Computed values

- perovskite SrZrO3 with 2 Nd for Sr and 1 Sr vacancy in 8 formula units, lowest arrangement found, stress-free, space group Pm, pseudocubic axes a ≤ b ≤ c: r2SCAN+rVV10 (remark: not checked against measurements) a-axis length 4.062 angstrom, b-axis length 4.082 angstrom, cell parameter along the c axis 4.096 angstrom, formula-unit volume 67.93 Å³, average bond angle at anions shared by neighboring octahedra 153.7 °, max. cell-angle deviation from 90° 0.7 °
- amorphous In-Ga-Zn oxide (In:Ga:Zn = 5:1:6), O atom (bonded to 1 In, 1 Ga and 2 Zn at 1.90 to 2.28 Å), defect-free, quenched sample 5: LAK on r2SCAN geometries (remark: such values missed their lab check; a learned potential made the glass; the sign means little, as η is near 1) NQCC C_Q for ¹⁷O 1.79 MHz
- zinc-blende SiGe in F-43m, W on Si's site, an ordered alloy, charge 0, spin 1, about Td symmetry, nucleus: Si with 4 Ge at 2.40 Å, 3.95 Å from the atom with the most spin, mean of 12 alike: DD-PBE0 on HSE06 geometries Voronoi spin population of the atom 0.018 electrons
- Pd2Si (dipalladium silicide) in #189, vacancy-mediated Ti diffusion, substituting for Pd, as a complex with a vacant Pd site: optB86b-vdW on r2SCAN geometries (remark: the same calculation in r2SCAN missed its lab check) Ea for diffusion at constant cv 1.37 eV
- aqueous cleavage of the Si-O bond of Si-OH at a bridgehead of the cage Si(OSiH2O)3SiH (a cluster model of SiO2) by H3PO4, 3 extra explicit H2O, [etchant] = 1 M, associative pathway: PBE0-D3(BJ)/SMD//B3LYP-D4 (remark: this method missed its lab check) Δ‡G at 25 °C (greatest increase from the reactants or any preceding local minimum) 64.4 kJ/mol, base-10 logarithm of the per-bond Eyring rate in s⁻¹ at 25 °C and an etchant concentration of 1 mol L⁻¹ 1.5
- amorphous Ga2O3, O atom (bonded to 3 Ga; 2.92 Å from the defect) at an O vacancy with one H 2.9 Å away (charge -1; as H on metal; the missing O was bonded to 3 Ga; the metals nearest to the vacant site are Ga at 1.3 Å, Ga at 1.6 Å, Ga at 2.6 Å, Ga at 3.5 Å and Ga at 3.5 Å): DFT-r2SCAN (remark: such values missed their lab check; a learned potential made the glass; metals trap two of the electrons) NQCC C_Q for ¹⁷O 6.54 MHz, quadrupole asymmetry parameter η 0.19
- a Si dangling bond (backed by one Ge, one O and one Si) near the interface of SiO2 on Si0.5Ge0.5(001) strained to Si, 0.7 Å into the Si0.5Ge0.5 from interface 2, total charge 0, reaction: Si-H + H′2 → Si-H′ + HH′: DFT-HSE06 (remark: one path at one site in one model; this method missed its lab check) E(TS) w.r.t. isolated passivated site (q = 0) + gas-phase H2 2.29 eV
- the product complex of the gas-phase protolysis Ti(N(CH3)2)4 + H2O2 → Ti(N(CH3)2)3(OOH) + HN(CH3)2, singlet: PBE0-D3(BJ)//ωB97X-D3(BJ) (remark: not checked against measurements) ΔH(298 K) relative to separated reactants -129.3 kJ/mol